{"formula": "H-decorated V_O near the interface between the (001) face of monoclinic HfO2 and amorphous SiO2", "case": "0.5 Å into the monoclinic HfO2 from interface 2", "xc": "TASK", "remark": "one site in one model; a metastable level in HSE06; the same calculation in HSE06 missed its lab check", "transition level above valence band of monoclinic HfO2 (+1/0) [eV]": 4.27, "transition level above valence band of monoclinic HfO2 (0/-1) [eV]": 3.67}